Computed values

compound & system & method & remark & result \\
\hline
amorphous SiO₂ film surface with an areal OH density of 4.1/nm² & reaction O-[C10H23Si]* + Hf(NMe2)4 → O-Hf(NMe2)3* + [C10H23Si]NMe2 (Hf(NMe2)4 = tetrakis(dimethylamido)hafnium) at a full inhibitor layer of (dimethylamino)dimethyl(octyl)silane (bound by SiMe2(nOct)(NMe2) + H* → SiC10H23* + C2H7N; 2.8 per nm²), A = 1.45 nm², P = 10 Pa & transition-state theory on r2SCAN+rVV10 & not checked against measurements; one patch of a glass that a learned potential made; the slab has a lower form; with estimated vibrations & log10(net TOF / s⁻¹) at 150 °C, without competing reactions -28.4; log10(net TOF / s⁻¹) at 250 °C, without competing reactions -24.0; log10(net TOF / s⁻¹) at 350 °C, without competing reactions -21.0 \\
bare W(110) surface & reaction [C4H9S]* + Hf(OiPr)4 → OiPr* + [C4H9S]Hf(OiPr)3 (Hf(OiPr)4 = tetraisopropoxohafnium) at a full inhibitor layer of butanethiol (bound by BuSH → C4H9S* + ½ H2; 6.1 per nm²), less one molecule per cell,, A = 1.48 nm², P = 10 Pa & transition-state theory on rev-vdW-DF2//r2SCAN+rVV10 & not checked against measurements; from a constrained structure, not a true saddle; the final products' energy is unknown; the reference layer relaxed to a lower form; with estimated vibrations & log10(net TOF / s⁻¹) at 150 °C, without competing reactions -81.8; log10(net TOF / s⁻¹) at 250 °C, without competing reactions -67.2; log10(net TOF / s⁻¹) at 350 °C, without competing reactions -57.3 \\
bare Ru(0001) & reaction CoCp2 → C10H9Co* + H* (by C-H scission; CoCp2 = bis(cyclopentadienyl)cobalt) at a full inhibitor layer of (dimethylamino)trimethylsilane (bound by SiMe3(NMe2) → SiC5H14N* + ½ H2; 1.9 per nm²), 1.57 nm² cell, gas at 10 Pa & transition-state theory on rev-vdW-DF2//r2SCAN+rVV10 & not checked against measurements; an unconfirmed saddle; assumes that the H is carried off; its electronic state is in doubt; the inhibitors move aside, over an unknown barrier; with estimated vibrations & log10(net TOF / s⁻¹) at 150 °C, without competing reactions -0.6; log10(net TOF / s⁻¹) at 250 °C, without competing reactions -0.7; log10(net TOF / s⁻¹) at 350 °C, without competing reactions -0.7 \\
amine-functionalized monoclinic HfO₂(001) bearing 3.8 bridging NH₂ and 3.8 bridging OH groups per square nanometer & reaction O-H* + HfCl4 → O-HfCl3* + HCl, A = 1.06 nm², P = 10 Pa & transition-state theory on rev-vdW-DF2//r2SCAN+rVV10 & this method missed its lab check on sticking probabilities; the slab has a lower form & log10(net TOF / s⁻¹) at 150 °C, without competing reactions 0.9; log10(net TOF / s⁻¹) at 250 °C, without competing reactions 3.1; log10(net TOF / s⁻¹) at 350 °C, without competing reactions 4.0; log10(net TOF / s⁻¹) at 450 °C, without competing reactions 4.0 \\
bare Cu(111) surface & reaction Hf(NMe2)4 → C8H23HfN4* + H* (by C-H scission; Hf(NMe2)4 = tetrakis(dimethylamido)hafnium) at a full inhibitor layer of 1,3-diisopropylimidazol-2-ylidene (bound by IiPr → IiPr*; 1.3 per nm²), less one molecule per cell,, A = 1.48 nm², P = 10 Pa & transition-state theory on optB88-vdW//r2SCAN+rVV10 & not checked against measurements; an unconfirmed saddle; assumes that the H is carried off; no path to this product was searched; with estimated vibrations & log10(net TOF / s⁻¹) at 150 °C, without competing reactions 0.6; log10(net TOF / s⁻¹) at 250 °C, without competing reactions -0.5; log10(net TOF / s⁻¹) at 350 °C, without competing reactions -1.3 \\
bare TiN(100) & reaction [C2H3O2]* + Mo(CO)6 → [C2H3O2]Mo(CO)5* + CO at a full inhibitor layer of acetic acid (bound by AcOH → C2H3O2* + ½ H2; 5.6 per nm²), 1.78 nm² cell, gas at 10 Pa & transition-state theory on rev-vdW-DF2//r2SCAN+rVV10 & not checked against measurements; other bonds change too; with estimated vibrations & log10(net TOF / s⁻¹) at 150 °C, without competing reactions -26.3; log10(net TOF / s⁻¹) at 250 °C, without competing reactions -21.7; log10(net TOF / s⁻¹) at 350 °C, without competing reactions -18.5 \\